DFT results

formula & system & theory & lowest zone-centre optic mode frequency (negative when imaginary) [1/cm] \\
\hline
β-AgMgSb & under biaxial strain of +2.25% in the (100) plane & GGA-PBEsol & 33.13 \\